When NaNpCO5(100) [Pmn21, orthorhombic] (4.9 Å film) is calculated with DFT (PBEsol), the electron affinity is 3.09 eV.
When sodium hydrogen sulfide(11-20) [R3m, rhombohedral] (19.9 Å film) is calculated with r²SCAN+D4, the γ_surf is 0.35 J m⁻².
We ran r²SCAN+SOC on a neutral S-on-Cd antisite in Pb2CdSSe2 [I4mm, tetragonal] (30-atom cell, from the pure elements) (remark: doubtful: it includes the strain energy of another functional's geometry) and found that its formation energy E_f is 2.72 eV.
When the (100) surface of TiTaSi [P4/nmm] (10.7 Å film) is calculated with hybrid DFT (HSE06), the theoretical energy band gap is 0.00 eV.
We ran hybrid DFT (HSE06) on Ti2Si [P-62m, hexagonal] (remark: doubtful: it includes the strain energy of another functional's geometry) and found that its ΔHf is -0.75 eV per atom.
When MgIrGe [P4/nmm, tetragonal] is calculated with DFT (r2SCAN), the mean density of states in a window of roughly ±0.4 eV centred on EF is 0.360 states/eV per atom.
We ran WC on NaAgGa2Se4 [I-4] and found that its CBM effective mass is 0.11 m_0.
When double perovskite La2NiPtO6(010) (11.3 Å film) is calculated with DFT (PBEsol), the magnetic moment is 0.10 μ_B/atom.
We ran rev-vdW-DF2 on SrAs(100) [Immm, orthorhombic] (11.4 Å film) (remark: doubtful: it includes the strain energy of another functional's geometry) and found that its γ_surf is 0.77 J m⁻².
When a Zn substitutional on Ga in Ga2Se5 [I4/m, tetragonal] (1 in 8) is calculated with DFT-LDA (remark: doubtful: it includes the strain energy of another functional's geometry), the energy of substitution is 1.01 eV.
We ran DFT-LDA on a Zn substitutional on Si (site 2 of 2) in 4H-silicon carbide (1 in 16) (remark: doubtful: it includes the strain energy of another functional's geometry) and found that its energy of substitution is 4.46 eV.
When niobium(111) [Fd-3m, cubic] (11.0 Å film) is calculated with HSEsol, the mean density of states in a window of roughly ±0.2 eV centred on EF is 0.555 states/eV per atom.
When IrCu [Fddd, orthorhombic] is calculated with PET-OMat-S (machine-learned potential), the elastic tensor component C44 is 123.6 GPa, the ν (Hill average) is 0.338, the isotropic aggregate VP is 4.652 km/s, the transverse sound velocity vt of the polycrystalline aggregate is 2.300 km/s and the Debye temperature from elastic constants is 324.5 K.
When a (100) slab of VRhAs (about 12 Å thick, with Bi for the outermost As) is calculated with DFT (PBEsol), the magnetic moment is 0.04 μ_B/atom.
When In5GaAl2As8 [Amm2, orthorhombic] is calculated with PET-OMat-S (machine-learned potential), the ΔHf is -0.29 eV per atom.
When Mg2Rh2Al(100) [P4/mbm, tetragonal] (12.6 Å film) is calculated with hybrid DFT (HSE06), the theoretical energy band gap is 0.00 eV.